We ran r2SCAN on Al₂NiSc₆ (P6̄2m) and found that its Sc 3d PDOS at E_F (states/eV/Sc atom) is 0.83, its Ni 3d PDOS at E_F (states/eV/Ni atom) is 0.22 and its Al 3p PDOS at E_F (states/eV/Al atom) is 0.30.